{"formula": "BaSrZrTiO₆", "sg": "F-43m, cubic", "case": "(001)-plane biaxial strain: -2%", "xc": "rigid-ion Morse (force field)", "total energy per atom referenced to zero strain [meV per atom]": 10.62, "mean biaxial stress (tension positive) [GPa]": -6.602}
{"formula": "Zn₆S₅Te", "sg": "P3m1, trigonal", "xc": "PET-OMat-S (machine-learned potential)", "second-order elastic constant C44 [GPa]": 25.44}
{"formula": "W₂NiAl₅", "sg": "P4/mmm, tetragonal", "xc": "EAM (force field)", "V/N [A^3/atom]": 16}
{"formula": "Bi₂FeAlO₆", "sg": "P4/mmm, tetragonal", "xc": "LAK", "DOS within ~0.2 eV of EF [states/eV per atom]": 0.078, "spin polarization P close to the Fermi level [%]": -11.47}
{"formula": "ordered HgCl₀.₅I₀.₅", "sg": "I4mm, tetragonal", "case": "uniaxial strain ∥ [110]: +2%", "xc": "r²SCAN+D3(BJ)", "strain averaged over the two transverse directions [%]": -0.110}
{"formula": "GaSe", "case": "2D sheet", "xc": "PW91", "electron affinity [eV]": 4.1}
{"formula": "Ga₂NSb", "sg": "R3m, rhombohedral", "xc": "GGA-PBE", "DOS within ~0.2 eV of EF [states/eV per atom]": 0.310}
{"formula": "Sc2AlN3", "sg": "Immm", "xc": "PET-OMAD-S (machine-learned potential)", "wavenumber of the lowest-lying optical phonon at the Brillouin zone centre (negative if imaginary) [cm^-1]": 141.6}